Calculated properties

| formula | symmetry | system | theory | lowest optical phonon frequency at Γ (imaginary shown as negative) [1/cm] |
|---|---|---|---|---|
| MgZrIrCo | F-43m | +1.5% biaxial strain in the (110) plane | MACE-MPA-0 (machine-learned potential) | 153.1 |